First-principles data

Within DFT (r2SCAN), Al2B2O7Sr [R-3c] is found to have a theoretical band-gap energy of 5.31 eV.
Within r2SCAN+rVV10, Ba2LuS2Sb [I4/mmm] is found to have a theoretical band-gap energy of 0.19 eV.